1. Hf4TiS6Se4 (P3m1), +1% uniaxial strain along [1-100], other dimensions held: CAM-B3LYP computed band gap 3.5 eV
2. tetragonal CuHg<sub>2</sub>AlSe<sub>4</sub> (I-42m): r²SCANh+SOC computed band gap 0.8 eV
3. rhombohedral SrAg<sub>2</sub>Cu (R3m): vdW-DF-cx computed band gap 0.0 eV
4. trigonal LiSrCuF<sub>6</sub> (P312), uniaxial strain ε = +2.25% along [1-100]: r2SCAN computed band gap 2.1 eV
5. trigonal GeSiC (P3m1), at p = 3 GPa: HSE12s computed band gap 0.0 eV
6. rhombohedral MgZn<sub>4</sub>S<sub>4</sub>Se (R3m): HSE06 computed band gap 2.8 eV
7. TiCu3 (Pm-3m), on the lattice of TiPd3: LDA computed band gap 0.0 eV
8. chalcopyrite BeSiAs<sub>2</sub> (I-42d): SOGGA computed band gap 0.8 eV
9. CsRbAuF6 (Cm), +3% biaxial strain in the (010) plane: HSE06 computed band gap 0.0 eV
10. orthorhombic HfSn<sub>3</sub>O<sub>8</sub> (C222): HSE06 computed band gap 4.2 eV
11. VMo3N4 (P-6m2), +2.4% shear strain between [0001] and [1-100]: HISS computed band gap 0.0 eV
12. rhombohedral CoNi<sub>2</sub>Pd (R-3m): HSE06 computed band gap 0.0 eV
13. orthorhombic YPt<sub>2</sub>Cu<sub>3</sub> (Imm2): HSE06 computed band gap 0.0 eV
14. RbK2TeH (P4/mmm): revTPSS computed band gap 2.9 eV
15. monoclinic Mo<sub>3</sub>Ru (P2/m): PBEsol computed band gap 0.0 eV; vs measured: Mo3Ru (A15, Pm-3n): band gap = 0 eV (a metal, no gap)
16. cubic Nb<sub>2</sub>RuCu (Fm-3m): WC computed band gap 0.0 eV